formula	symmetry	case	functional	remark	result
HfTaS2Se2	Cm, #8	two-dimensional (2D) nanosheet, 2 layers	optB88-vdW	doubtful	work function 5.08 eV
In2GaPSb2(11-20) slab	P3m1, #156	4.4 Å film	TASK	-	ionization energy 5.17 eV
NaLiTiTeO6	R3, #146	-	HSE06	-	calculated band gap 4.63 eV
WMoO6	Pm	sheet, 1 layer	HSE06	doubtful: it includes the strain energy of another functional's geometry	formation energy -1.96 eV/atom
Ga2SSe2	Cm	(010) surface, 11.3 Å film	optPBE-vdW	doubtful: it includes the strain energy of another functional's geometry	surface energy 0.40 J/m2
Ta9Co2S6	P-62m	-	PBEsol	-	density of states within about 0.4 eV of the Fermi level 0.517 states/eV per atom
BaCu2O2	I41/amd, #141	zirconium incorporated on the copper sublattice, 1 in 12	LDA	doubtful	net spin moment of the cell 0.363 μB; largest spin moment on one atom 0.188 μB
CaMgSb2	Pmmn	(100) surface, 4.4 Å film	PBEsol	-	surface energy 0.57 J/m2